Y2C(0001)/FeAl3Si2(110); r2SCAN+rVV10; ideal work of separation 2.50 J m-2; smallest cross-interface atomic separation 2.79 Å; Φ(Y2C) − Φ(FeAl3Si2) -0.46 eV
I4/mmm Ba2HfS4(001) on Pnnm FeSe2(010); r2SCAN+rVV10; ideal work of separation 0.58 J m-2; smallest cross-interface atomic separation 3.17 Å; interface dipole barrier -1.17 eV
ZnTe(110)/cubic CdSe(110); r2SCAN+rVV10; work of separation W_sep 0.94 J m-2; min. cross-interface atomic distance 2.45 Å; interface dipole potential step 0.01 eV
AgI(110)/HgCdTe2(100) [zincblende (110)], coincidence cell 4; r2SCAN+rVV10; work of separation W_sep 0.25 J m-2; min. cross-interface atomic distance 2.72 Å; interface dipole potential step 0.80 eV
Ta2N(11-2-1)/RuO2(101); r2SCAN+rVV10; ideal work of separation 4.40 J m-2; smallest cross-interface atomic separation 1.89 Å; Φ(Ta2N) − Φ(RuO2) -1.09 eV
P-31m Ta2N(10-10) on F-43m SiC(110); r2SCAN+rVV10 (remark: this method failed a lab check: work of separation); ideal work of separation 3.64 J m-2
rutile-structured TiO2(101)–Rh(001) interface; r2SCAN+rVV10 (remark: this method failed a lab check: a work of adhesion's change between two substrates); ideal work of separation 1.97 J m-2; work of adhesion (capped at twice the metal surface energy) 1.97 J m-2; wetting angle θ 111 °
Fm-3m NdSe(100) on P63mc InN(11-20); r2SCAN+rVV10 (remark: this method failed a lab check: work of separation); ideal work of separation 2.00 J m-2
AuSn4(001)/AlInAs2(100) [zincblende (110)]; r2SCAN+rVV10 (remark: this method failed a lab check: work of separation); ideal work of separation 0.74 J m-2
P4/nmm SrHCl(001) on I-4 ZnIn2Se4(100); r2SCAN+rVV10; ideal work of separation 0.19 J m-2; smallest cross-interface atomic separation 3.40 Å; interface dipole barrier 0.16 eV
Na(110) on GaN(11−20) (wurtzite structure); r2SCAN+rVV10 (remark: this method failed its lab check); ideal work of separation 0.92 J m-2; work of adhesion (capped at twice the metal surface energy) 0.53 J m-2; wetting angle θ 0 °
P63/mmc Cd(0001) on Fd-3m Mg2GeO4(111); r2SCAN+rVV10 (remark: this method failed a lab check: work of separation); ideal work of separation 1.21 J m-2
MgSb2O6(100)/ThOS(001); r2SCAN+rVV10; ideal work of separation 0.77 J m-2; smallest cross-interface atomic separation 2.17 Å; interface dipole barrier 0.81 eV
HfB2(10-11)/ScNbO4(010); r2SCAN+rVV10 (remark: this method failed a lab check: work of separation); ideal work of separation 1.46 J m-2
BaMoO3(111)/Ru(0001); r2SCAN+rVV10; ideal work of separation 3.60 J m-2; smallest cross-interface atomic separation 2.28 Å; Φ(BaMoO3) − Φ(Ru) -1.06 eV
PrMg(111)/InSe(0001) (P-6m2); r2SCAN+rVV10 (remark: this method failed a lab check: work of separation); ideal work of separation 1.37 J m-2